DFT results

Calculations on the (10-10) surface of Sc3Rh2PdGa3 (space group P-62m, #189) (thickness t = 6.2 Å) with vdW-DF2 yield a work function of 3.9 eV.
Calculations on ordered Cd0.75Zn0.25S (space group Amm2, #38) with HLE17 yield a theoretical widest gap near the Fermi level of 2.260 eV and a theoretical gap between filled and empty levels of 2.260 eV.
Calculations on Sb3AsS6 (space group P2_1/m, #11) with r2SCAN+D3(BJ) (remark: doubtful: it includes the strain energy of another functional's geometry) yield a formation energy of -0.2 eV/atom.
With PET-OMat-S (machine-learned potential), we obtain for Pd3Ni4 (space group R3m, #160) a shear modulus (Hill average) of 68.59 GPa, a Young's modulus (Hill average) of 182.8 GPa, an elastic constant C11 of 290.8 GPa, an elastic constant C12 of 139.6 GPa, an elastic constant C13 of 116.8 GPa and an elastic constant C33 of 311.6 GPa.
With TPSS, we obtain for a sheet of Sn3TeSeS4 a formation energy of -0.4 eV/atom.
Calculations on Bi substituting for S (next to 6 Mg) in Mg6CdZnS8 (space group P4/mmm) (1 in 16) with DD-PBE0 (remark: doubtful) yield a net spin moment of the cell of 1 μB and a largest spin moment on one atom of 0.331 μB.
With PBEsol, we obtain for the (010) surface of YWO4 (space group C2/c, #15) (thickness t = 5.5 Å) (remark: doubtful: the cell's symmetry or starting geometry may have kept it from a lower structure) a density of states within about 0.2 eV of the Fermi level of 0.748 states/eV per atom.
Calculations on CrRh2Te4 (space group C2/m, #12) with r2SCAN (remark: doubtful: it includes the strain energy of another functional's geometry) yield a formation energy of -0.4 eV/atom.